DFT results

Nb1 Se3 Te1 W1 (P3m1), biaxially strained by -3% in the (0001) plane by r2SCAN+rVV10 -> volume 22 Å³/atom